Crystal, Method, "Mo–Cl distance in the transition state, breaking bond [angstrom]", "abs(ν_imag) at the TS, rigid slab [cm⁻¹]", net adsorbate charge at the transition state from Bader analysis [e], "ZPE correction to E_a,fwd [eV]"
MoO(NH3)Cl(ad) → MoO(NH3)(ad) + Cl(ad) on β-Mo2N(001) (Mo/N-terminated), rev-vdW-DF2, 3.36, 72, -0.73, -0.03